{"formula": "SrCa₂Au₃ (101) surface", "sg": "No. 123", "case": "10.3 Å slab", "xc": "MS-B86bl", "DOS within ~0.2 eV of EF [states/eV per atom]": 0.629}
{"formula": "AgSn2Bi", "sg": "P21/m", "case": "(010) surface, 13.0 Å film", "xc": "PBEsol", "work function φ [eV]": 4.27}
{"formula": "SrMg₂Bi₂", "sg": "No. 2", "case": "yttrium dopant on a strontium site (Y_Sr), 1 of 5 replaced", "xc": "LDA", "remark": "doubtful: it includes the strain energy of another functional's geometry", "substitutional energy [eV]": 1.40}
{"formula": "Nb2Mo4IrAl", "sg": "Pm", "case": "neutral Nb vacancy (site 1 of 2), 32-atom cell, from the pure elements", "xc": "PET-OMAD-S (machine-learned potential)", "remark": "doubtful: the cell isn't fully relaxed", "E_f [eV]": 3.47}
{"formula": "BaAu₃Ge", "case": "(100)-oriented film, roughly 12 angstroms thick, using the ordered phase's crystallographic axes, outermost gold atoms replaced by zinc", "xc": "PBEsol", "mean nearest-neighbour distance [Å]": 2.703, "distance between the outermost atomic planes [Å]": 9.750, "nearest-neighbour distance from a substitution site to the rest of the slab [Å]": 2.513}
{"formula": "Ba₂AuSb", "sg": "No. 123", "xc": "HSE06", "DOS within ~0.4 eV of EF [states/eV per atom]": 0.270}
{"formula": "Ti₄MoWCr₆", "sg": "No. 139", "xc": "HSE06", "remark": "doubtful: a missing or small moment may come from starting with too little spin, or none", "enthalpy of formation [eV atom⁻¹]": 0.63}
{"formula": "CaMoO₄", "sg": "No. 15", "case": "scandium dopant on a molybdenum site (Sc_Mo), 1 of 4 replaced", "xc": "r2SCAN", "substitutional energy [eV]": 4.25}
{"formula": "AuInSn", "sg": "No. 131", "xc": "HSE12s", "DOS within ~0.4 eV of EF [states/eV per atom]": 0.318}
{"formula": "SrCaTe4", "sg": "P4/nbm", "case": "(100) surface, 13.7 Å film", "xc": "r2SCAN", "E_surf [J/m^2]": 0.42}
{"formula": "In₃PSb₂ (11-20) surface", "sg": "No. 164", "case": "6.0 Å slab", "xc": "PET-MAD-S 1.6 (machine-learned potential)", "E_surf [J/m^2]": 0.55}
{"formula": "Co₂Ni₃ (101) surface", "sg": "No. 139", "case": "9.7 Å slab", "xc": "r²SCAN+rVV10", "work function φ [eV]": 4.52}